Compound, Space group, Case, Functional, Result
NiPdIn2, Pmm2, (001)-plane biaxial strain: -1%, r2SCAN, longest distance from Ni to its first shell of neighbours 3.194 Å; strain normal to the (001) plane 1.029 %
Hf2ZrNi4Si4, Immm, under uniaxial strain of -1% in the [001] direction, r2SCAN, longest distance from Ni to its first shell of neighbours 2.786 Å; mean transverse strain 0.223 %
Sr2Ni6Sn, C2/m, under uniaxial strain of +0.5% in the [100] direction, r2SCAN, longest distance from Ni to its first shell of neighbours 3.051 Å; mean transverse strain -0.141 %
NiVO4, Imma, (001)-plane biaxial strain: -2.4%, r2SCAN, longest distance from Ni to its first shell of neighbours 2.101 Å; strain normal to the (001) plane 1.614 %